Simulation summary

## NbAu4 in I4/m, -0.8% uniaxial strain along [001]
HSE06 results
mean density of states in a window of roughly ±0.2 eV centred on E_F: 0.620 states/eV per atom
energy difference ΔE with respect to the unstrained lattice: 0.432 meV atom⁻¹
longitudinal stress in uniaxial tension (+) or compression (−): -0.902 GPa

## Au3InBi2 in I4/mmm
PBEsol results
remark: doubtful
mean density of states in a window of roughly ±0.2 eV centred on E_F: 0.465 states/eV per atom

## Ag3CuAl2 in P3m1
PBEsol results
mean density of states in a window of roughly ±0.2 eV centred on E_F: 0.274 states/eV per atom
Drude ħω_p (rms average over x, y and z): 6.579 eV
intraband plasma frequency ω_p (E ∥ ab): 6.300 eV
free-carrier plasma energy in the c direction: 7.104 eV
direction-averaged ρλ: 12.03 10⁻¹⁶ Ω m²
in-plane ρ_0 × λ (⊥ c): 12.51 10⁻¹⁶ Ω m²

## MnFe2Pd3 in No. 123
LDA (VWN) results
remark: not the ground state
mean density of states in a window of roughly ±0.2 eV centred on E_F: 0.748 states/eV per atom
DOS spin polarization near E_F: -57.71 %
largest single-site spin moment (m_max): 3.516 μB